Calculated properties

crystal; symmetry; case; theory; remark; result
OH/H-terminated Si(100)-(2×1) (one of each per dimer, all OH on the same side of the dimer row); -; band of the Si-H stretch of SiH bonded to three Si (one mode per cell) at the reacting site after the step O-H* + O-HfCl3* → (O)2HfCl2* + HCl (earlier: HfCl4 binds at O-H and loses Cl as HCl), 1.2 nm² supercell; PBEsol; the product may have lower forms; harm. freq. 2097 cm⁻¹
Ga7AlAs8; F-43m; Rh on Ga's site, an ordered alloy, on the 4a site with 4 As neighbours at a mean 2.46 Å, with the pure elements as reservoirs; rev-vdW-DF2 with HSE06 band edges; not checked against measurements; "formation energy for EF in the middle of the band gap 1.74 eV; favoured charge state with the Fermi energy at the middle of the band gap 0.00 e"
amorphous indium zinc oxide with an atomic In:Zn ratio of 2:1; -; "O atom (bonded to 3 In and 1 Zn; 3.65 Å from the defect) at an O vacancy holding two H (charge +2; as one H on metal and a hydroxyl; the missing O was bonded to 1 In and 2 Zn; nearest metals Zn at 1.7 Å, In at 2.1 Å, Zn at 2.5 Å, In at 3.4 Å and In at 3.5 Å)"; HSE06 on r2SCAN geometries; "such values missed their lab check; a learned potential made the glass"; ¹⁷O quadrupole coupling constant (C_Q) 1.17 MHz
clean InN(0001)-(2×2) with In adatoms; -; "reaction GeH4(g) → GeH3* + H* (dissociative adsorption; GeH3 goes to the In rest atom and H to the In adatom) at an adatom and the nearest rest atom (bare In and bare In), surface cell area 1.30 nm²"; transition-state theory on HSE06-D3(BJ)//r2SCAN+rVV10; "r2SCAN+rVV10 missed its lab check on barriers; the path was followed in a higher electronic state"; "decadic logarithm of the rate per available site in 1/s, from the gas phase over the barrier, at 1 Torr and 400 °C 3.0; decadic logarithm of the rate per available site in 1/s, from the gas phase over the barrier, at 1 Torr and 550 °C 3.2; decadic logarithm of the rate per available site in 1/s, from the gas phase over the barrier, at 1 Torr and 700 °C 3.4"
HCOOH(a) → CHOH(a) + O(a) on the Mo(321) surface with a preadsorbed chlorine density of 7.2 atoms/nm²; -; 1.11 nm² surface supercell; harmonic transition-state theory on rev-vdW-DF2; "this method missed its lab check on clean surfaces' barriers; the layer rearranges into a higher form than its reference, and a lower one may exist; any barrier to entering the layer is left out"; log10 of the unblocked reaction probability per gas-surface encounter at 300 °C (no blocking by the layer) 0.0
Si–Si bond oxidation in SiF3-SiH2SiH3 (Si cluster model) by aqueous HO2⁻; -; multistep oxidation in 1 M etchant with 3 extra explicit solvent waters; DLPNO-CCSD(T)/CBS//B3LYP-D4 plus ωB97M-V/SMD solvation; this method missed its lab check; "Gibbs energy of the fourth transition state relative to the separated reactants (2 Si-O bonds form, Si-Si breaks, O-O breaks and H transfer, 25 °C) -28.2 kJ/mol; ΔG of the product complex vs. separated reactants (25 °C) -603.6 kJ mol⁻¹"
aqueous cleavage of the Si-Si bond of SiH2-SiH2 in the ring SiH2(SiH2)4 (a cluster model of amorphous silicon) by HF; -; 3 more waters included explicitly, 1 mol dm⁻³ etchant, proceeds directly with no adduct; DLPNO-CCSD(T)/CBS//B3LYP-D4 plus ωB97M-V/SMD solvation; this method missed its lab check; "activation free energy at 25 °C (largest rise from the reactants or any earlier minimum) 120.0 kJ mol⁻¹; decadic logarithm of the Eyring–Polanyi rate per bond in s⁻¹ at 25 °C with etchant at 1 mol dm⁻³ -8.2"
wurtzite GaN with Be on 4.17% of the cation sites and Ti on 4.17% of the cation sites; -; stress-free, one quasi-random Ga44Be2Ti2N48 cell; r2SCAN+rVV10; -; "average Bader charge of Ga 1.67 e; average Bader charge of Be 1.74 e"
amorphous indium zinc oxide with an atomic In:Zn ratio of 1:5; -; "O atom (bonded to 4 Zn; 3.54 Å from the defect) (the lower in shift of 2 such) at interstitial H (charge +1; as a hydroxyl; nearest metals Zn at 2.3 Å, Zn at 2.3 Å, Zn at 2.6 Å, Zn at 2.6 Å and Zn at 2.7 Å)"; r²SCAN; "not checked against measurements; a learned potential made the glass; without the cell's charged background, about 0.2 eV higher per unit of positive charge; with the core hole its sign may differ"; "O 1s XPS binding energy shift (initial-state approximation) referenced to the mean of all O sites in the defect-free film -0.17 eV; initial-state O 1s core-level binding energy shift relative to the same atom in the defect-free structure 0.01 eV"
amorphous indium zinc oxide with an atomic In:Zn ratio of 5:1; -; O atom (bonded to 3 In at 2.04 to 2.12 Å), pristine structure from quench run 3; LAK on r2SCAN geometries; "such values missed their lab check; a learned potential made the glass"; ¹⁷O quadrupole coupling constant (C_Q) 4.24 MHz
clean Nb(110); -; ordered monolayer of the phosphonic acid C4H11O3P (R-PO(OH)2 → RPO3H* + ½ H2, R = butyl); rev-vdW-DF2; this kind of calculation missed its lab check; surface density that minimises the energy per adsorbed molecule (3.72, 4.34 and 5.21 compared) 3.72 molecules/nm²
interstitial H in amorphous InGaZnO4 of low density (5.24 g/cm³); -; 168-atom sample no. 6; DD-PBE0 + transition-state theory with r2SCAN prefactors; "a learned potential made the glass; the activation energy is too high, to judge by measurements"; log₁₀(D₀ / cm² s⁻¹) for charge state +1, 100–400 °C -1.3
clean Ru(0001); -; "band of the antisymmetric Mo-F stretch of F bonded to Mo and Ru (mixed with the Ru-F stretch of F bonded to Mo and Ru; skeletal bend at Mo bonded to five F and three Ru; the lower in wavenumber of 2 such; one mode per cell) at the reacting site after the step MoF6 → MoF5* + F*, 1.0 nm² supercell"; rev-vdW-DF2; the product may have lower forms; avg. bond length (stretching bonds) 2.118 angstrom
aqueous WO2(OH)-OWO2OH + H3PO4 reaction (W–O cleavage, WO3 cluster model); -; 1 M etchant, 2 more waters treated explicitly, bond from the metal to the incoming group forms first; LC-ωPBE-D3(BJ)/SMD//B3LYP-D4; "this method missed its lab check; includes the metal's uptake of water; the metal may hold too few waters; forms with a further bridge, which can be much lower, were left out"; "G_rel of the reactant complex (RC) at 25 °C, with the infinitely separated reactants set to zero -33.2 kJ mol⁻¹; free energy of the W–O bond-forming transition state TS1 relative to the isolated reactants at 25 °C -31.7 kJ mol⁻¹; G_rel of the intermediate after coordination of a new non-water ligand to the metal and before bond cleavage (25 °C, reference: separated reactants) -42.5 kJ mol⁻¹; Gibbs free energy change ΔG on going from the separated reactants to the second TS (W–O scission) at 25 °C -7.0 kJ mol⁻¹; ΔG of the product complex vs. separated reactants (25 °C) -24.5 kJ mol⁻¹"
amorphous In-Ga-Zn oxide (In:Ga:Zn = 1:4:1); -; "Ga atom (with a share of the trapped electrons; neighbours O at 1.86, 1.93 and 2.08 Å; nearest metal Ga at 2.42 Å; 3.12 Å from the defect) at an O vacancy holding one H (charge -1; as H on metal; the missing O was bonded to 2 Ga; nearest metals Ga at 1.9 Å, Ga at 2.3 Å, Zn at 2.6 Å, Ga at 2.9 Å and Zn at 3.0 Å)"; r2SCAN ΔSCF; "not checked against measurements; a learned potential made the glass; metals trap two of the electrons, and in HSE06 such forms are almost never as stable as charge +1; without the cell's charged background, about 0.2 eV higher per unit of positive charge"; Ga 2p chemical shift in binding energy, referenced to the average of all Ga sites in the defect-free film -0.16 eV
alpha-quartz GeO2; P3121; B on Ge's site, net spin 2 μB at charge +1 and 1 μB at charge 0, in a metastable form at charge +1; r²SCAN; "the same atoms are lower as another defect; one charge would lose its carrier to a band; depends on the cell's size; from an extrapolated curve; such barriers missed their lab check, and real ones can be far lower"; "classical h⁺ capture barrier (CCD curve crossing, q_initial = 0) 0.16 eV; Marcus barrier for hole capture in charge state 0 0.16 eV"